DFT results

r²SCAN predicts that amorphous Si48Al37Zr15 oxynitride with 9% N (remark: a learned potential made the glass) has a zero-frequency dielectric constant of 8.19.
r²SCAN predicts that amorphous Si50Ba38Ta12 oxide (remark: a learned potential made the glass) has a zero-frequency dielectric constant of 9.76.
r²SCAN gives glassy 76Al2O3·16Lu2O3·8Y2O3 (remark: a learned potential made the glass) a zero-frequency dielectric constant of 10.7.
r²SCAN predicts that a-Zn₀.₆Al₀.₄O₁.₂ (remark: a learned potential made the glass) has a zero-frequency dielectric constant of 10.6.
r²SCAN gives a-In₀.₆₃Ga₀.₂Sn₀.₁₇O₁.₅₉ (remark: a learned potential made the glass) a zero-frequency dielectric constant of 15.4.
r²SCAN predicts that a-Zr₀.₆₂Hf₀.₃₈O₂ (remark: a learned potential made the glass) has a zero-frequency dielectric constant of 21.7.
r²SCAN gives a-SiLaYOxNy (Si:La:Y = 57:37:6, O:N = 62:38) (remark: a learned potential made the glass) a zero-frequency dielectric constant of 14.7.
r²SCAN gives a-Ge₀.₂₈As₀.₂₈Te₀.₂₃Se₀.₂₁ (remark: a learned potential made the glass) a zero-frequency dielectric constant of 16.1.
r²SCAN gives a-Sn₀.₅₂Zn₀.₃₃In₀.₁₅O₁.₅₉ (remark: a learned potential made the glass) a zero-frequency dielectric constant of 15.0.
r²SCAN gives amorphous Si39Hf37Al24 oxide (remark: a learned potential made the glass) a zero-frequency dielectric constant of 9.16.
r²SCAN gives amorphous Zn50Si28Ga22 oxide (remark: a learned potential made the glass) a zero-frequency dielectric constant of 9.17.
r²SCAN gives a-Hf₀.₆₉Si₀.₁₂Al₀.₁₁Nb₀.₀₈O₁.₉₈₅ (remark: a learned potential made the glass) a zero-frequency dielectric constant of 15.4.